Crystal & Symmetry & Method & Remark & Enthalpy of formation [eV/atom] \\
\hline
K$_{3}$Ag$_{3}$Sb$_{2}$ (potassium silver antimonide) & #166 & r²SCAN & - & -0.43 \\
Ca$_{4}$GeTe$_{5}$ & #79 & optB88-vdW & - & -1.45 \\
BaAgSnSb (barium silver tin antimonide) & #63 & r²SCAN & - & -0.61 \\
Y$_{4}$SiSeS$_{2}$ & #10 & r²SCAN & - & -1.95 \\
Ni$_{2}$CuIn intermetallic & #123 & LDA & doubtful: it includes the strain energy of another functional's geometry & -0.08 \\
HfTiP (hafnium titanium phosphide) & #189 & r²SCAN & - & -1.19 \\
Zr$_{2}$ZnAl intermetallic & #123 & HSE06 & doubtful: it includes the strain energy of another functional's geometry & -0.37 \\
BaSrSn2Te4 & P2/m & mBEEF & - & -1.04 \\
Ti3N & P6322 & rev-vdW-DF2 & - & -1.06 \\
LuScCu$_{2}$O$_{2}$Te$_{2}$ & #99 & PBEsol & - & -1.74 \\
Ag4Pd2GaAl & P-6m2 & r²SCAN-L & doubtful: it includes the strain energy of another functional's geometry & -0.18 \\
Fr2AgBiCl6 & Fm-3m & PBEsol & - & -1.37 \\